Computed values

| Formula | System | Method | Mean Fermi velocity [10⁵ m/s] | Energy relative to the unstrained cell [meV/atom] | Mean in-plane stress, positive in tension [GPa] |
|---|---|---|---|---|---|
| AuCu3-type LaPd<sub>3</sub> | -1% biaxial strain in the (001) plane | DFT (PBE) | 7.292 | 2.078 | -1.762 |